compound; system; method; remark; molecular adsorption energy (negative if bound) [eV]
bare TiN(100); "bis(ethylcyclopentadienyl)ruthenium adsorbed on a full inhibitor layer of CF3C2H4SH (bound by CF3C2H4SH → C3H4SF3* + ½ H2; 5.6 per nm²), 1.78 nm² cell"; r2SCAN+rVV10; not checked against measurements; -0.69
clean Ru(0001) surface; "tricarbonyl(trimethylenemethane)ruthenium adsorbed on a full inhibitor layer of 1-hexene (bound by BuCHCH2 → C6H11* + ½ H2; 4.4 per nm²), surface cell area 1.57 nm²"; rev-vdW-DF2//r2SCAN+rVV10; not checked against measurements; -0.44
amorphous HfO2 with 6.7 OH per 100 Å² of surface; SiH3Cl adsorbed, surface cell area 1.19 nm²; HSE06-D3(BJ)//r2SCAN+rVV10; "not checked against measurements; one patch of a glass that a learned potential made"; -0.82
amorphous SiO2 with 4.1 OH per 100 Å² of surface; "tricarbonyl(trimethylenemethane)ruthenium adsorbed on a full inhibitor layer of phenylphosphonic acid (bound by PhPO3H2 + OH* → PC6H6O3* + H2O; 3.4 per nm²), less one molecule per cell,, surface cell area 1.45 nm²"; rev-vdW-DF2//r2SCAN+rVV10; "not checked against measurements; one patch of a glass that a learned potential made; the slab has a lower form"; -0.74
clean W(110) surface; "WOCl4 adsorbed on a full inhibitor layer of (dimethylamino)trimethylsilane (bound by SiMe3(NMe2) → SiC5H14N* + ½ H2; 2.0 per nm²), less one molecule per cell,, surface cell area 1.48 nm²"; rev-vdW-DF2//r2SCAN+rVV10; not checked against measurements; -4.17